orthorhombic MgCd3Te2S2 (Fmm2, #42) by PET-MAD-S 1.6 (machine-learned potential) => polycrystalline shear modulus in the Voigt-Reuss-Hill approximation 15.10 GPa, VRH-averaged elastic modulus E 40.87 GPa, highest Γ-point phonon frequency of the simulation cell 315.0 1/cm, mixing enthalpy with respect to I-42m MgCd3Te4 and I-42m MgCd3S4 41.54 meV/atom, VRH Poisson's ratio 0.353, longitudinal wave speed c_L in a polycrystal 3.722 km s⁻¹